Q: What does r²SCAN give for a Ga atom (bonded to 4 O; 3.33 Å from the defect) at interstitial H (charge -1; as H on metal; nearest metals Ga at 1.6 Å, Ga at 2.1 Å, Zn at 3.3 Å, In at 3.3 Å and Ga at 3.3 Å) in glassy InGaZnO4 (remark: not checked against measurements; a learned potential made the glass; usually not the lowest form at this charge; without the cell's charged background, about 0.2 eV higher per unit of positive charge; with the core hole its sign may differ)?
A: The initial-state Ga 1s core-level shift (CLS) from the mean Ga binding energy in the defect-free film is -0.38 eV and the initial-state ΔBE(Ga 1s) vs. the same atom without the defect is 0.00 eV.